DFT results

NaBr3 (P-1); PET-OMAD-S (machine-learned potential) (remark: without LO-TO splitting); highest phonon wavenumber at q = 0 (without LO–TO splitting): 194 cm⁻¹